{"formula": "low-density amorphous InGaZnO4 (5.53 g/cm³)", "case": "In atom (bonded to 6 O at 2.10 to 2.38 Å), defect-free, quenched sample 1", "xc": "r2SCAN meta-GGA", "remark": "such values missed their lab check, which had only other elements; a learned potential made the glass", "¹¹⁵In C_Q [MHz]": -161, "η (EFG)": 0.83}